DFT results

According to r2SCAN meta-GGA, Ti₂Nb₃Fe₁₀Sn₅ (No. 71) has a modulus of rigidity (G) of 81 GPa and an elastic modulus of 205 GPa.

According to r2SCAN meta-GGA, Ru₁₅O₃₂ (No. 69) has a modulus of rigidity (G) of 96 GPa and an elastic modulus of 253 GPa.

According to r²SCAN+U, V₃(PO₄)₂ (No. 12) has a modulus of rigidity (G) of 85 GPa and an elastic modulus of 216 GPa.

At the r2SCAN meta-GGA level, MnSi₂ (No. 12) shows a modulus of rigidity (G) of 150 GPa and an elastic modulus of 362 GPa.

At the r2SCAN meta-GGA level, Ni₅SiB₂ (No. 140) shows a modulus of rigidity (G) of 54.1 GPa and an elastic modulus of 151 GPa.

According to r²SCAN+rVV10, Ca₂PbTe₃ (No. 129) has a modulus of rigidity (G) of 27 GPa and an elastic modulus of 66 GPa.

According to r²SCAN+U, LiCu3MnTeO6 (C2) has a modulus of rigidity (G) of 37 GPa and an elastic modulus of 98 GPa.

According to r2SCAN meta-GGA, Ti₈Fe₁₆AlSi₇ (No. 225) has a modulus of rigidity (G) of 162 GPa and an elastic modulus of 398 GPa.

At the r2SCAN meta-GGA level, Co2ZrO4 (I41/a) shows a modulus of rigidity (G) of 73 GPa and an elastic modulus of 196 GPa.

At the r2SCAN meta-GGA level, Fe3CoSb4 (P2/m) shows a modulus of rigidity (G) of 52 GPa and an elastic modulus of 128 GPa.

At the r2SCAN meta-GGA level, MnCo₄Al₃ (No. 47) shows a modulus of rigidity (G) of 119 GPa and an elastic modulus of 290 GPa.

According to r2SCAN meta-GGA, Ta₃C (No. 166) has a modulus of rigidity (G) of 52 GPa and an elastic modulus of 146 GPa.

According to r2SCAN meta-GGA, Fe₃Co₂Al₈ (No. 217) has a modulus of rigidity (G) of 50 GPa and an elastic modulus of 135 GPa.

At the r2SCAN meta-GGA level, AlTi₄Mo₁₆Se₁₂S₂₀ (No. 215) shows a modulus of rigidity (G) of 36 GPa and an elastic modulus of 95 GPa.

According to r2SCAN meta-GGA, YMnC₂ (No. 62) has a modulus of rigidity (G) of 92 GPa and an elastic modulus of 231 GPa.

According to r2SCAN meta-GGA, Dy₂Mn₃Si₅ (No. 128) has a modulus of rigidity (G) of 92 GPa and an elastic modulus of 214 GPa.